Calculations on Ag₂V₃(110) surface (I4/mmm, no. 139) (4.2 Å thick film) with DFT-PBEsol yield a surface energy per unit area of 1.9 J/m^2.
With PET-OMat-S (machine-learned potential), we obtain for La₃Si₂C₂(100) surface (I4/mmm, no. 139) (9.5 Å thick film) a surface energy per unit area of 1.0 J/m^2.